First-principles data

Compound	Space group	Case	Functional	Remark	Result
MoTaTe4	#187	chromium dopant on a molybdenum site, sublattice concentration 1/4	r2SCAN+rVV10	doubtful: the cells may differ in a second way, such as a distortion that only some of them made, so their differences needn't come from the stated change	mean density of states in a window of roughly ±0.4 eV centred on EF 0.389 states/eV per atom
Mg14AgSb	P-6m2	neutral Sb-on-Mg antisite (next to 2 Ag and 10 Mg), 32-atom cell	PBEsol	-	mean density of states in a window of roughly ±0.4 eV centred on EF 0.395 states/eV per atom
TiTaAl6	#65	neutral missing tantalum atom, 32-atom host supercell	PBE	-	mean density of states in a window of roughly ±0.4 eV centred on EF 0.323 states/eV per atom
NbSi3C4	P3m1	P substituting for C (site 2 of 4), 1 in 16	PBE	-	mean density of states in a window of roughly ±0.4 eV centred on EF 0.214 states/eV per atom
NbWMo	#156	lead dopant on a niobium site, sublattice concentration 1/9	r²SCAN	-	mean density of states in a window of roughly ±0.4 eV centred on EF 0.537 states/eV per atom
PdNiSi	#189	-	LDA	-	mean density of states in a window of roughly ±0.4 eV centred on EF 0.234 states/eV per atom
Ag3Pd	#221	neutral missing silver atom, 32-atom host supercell	PBE	-	mean density of states in a window of roughly ±0.4 eV centred on EF 0.296 states/eV per atom
Pt8In2As	#123	silver dopant on a platinum site (site 3 of 3), 6.25% Ag doping	r²SCAN	-	mean density of states in a window of roughly ±0.4 eV centred on EF 0.337 states/eV per atom
ZrTa7C8	#10	-	PBEsol	-	mean density of states in a window of roughly ±0.4 eV centred on EF 0.310 states/eV per atom
ordered Mg3PSb0.5As0.5	#12	-	PBEsol	-	mean density of states in a window of roughly ±0.4 eV centred on EF 0.125 states/eV per atom
W3GeSi5	#42	neutral missing silicon atom (next to 3 Ge, 2 Si and 5 W), 27-atom host supercell	PBE	-	mean density of states in a window of roughly ±0.4 eV centred on EF 0.345 states/eV per atom
Ti5CP4	#12	-	PBEsol	-	mean density of states in a window of roughly ±0.4 eV centred on EF 0.549 states/eV per atom
cubic Laves phase TiCo2	-	-	WC	-	mean density of states in a window of roughly ±0.4 eV centred on EF 1.372 states/eV per atom
HfZrTiN3	P3m1	Sc substituting for Zr, 25% Sc	r²SCAN	-	mean density of states in a window of roughly ±0.4 eV centred on EF 0.331 states/eV per atom
NbMoSe4	#187	iron dopant on a molybdenum site, sublattice concentration 1/4	LDA	-	mean density of states in a window of roughly ±0.4 eV centred on EF 0.544 states/eV per atom; near-EF spin polarization 12.86 %; net spin magnetisation per cell 1.383 μ_B; largest local magnetic moment (spin contribution) 1.333 μ_B
PdGa5	#140	neutral missing gallium atom (9-fold site), 24-atom host supercell	PBEsol	doubtful	mean density of states in a window of roughly ±0.4 eV centred on EF 0.310 states/eV per atom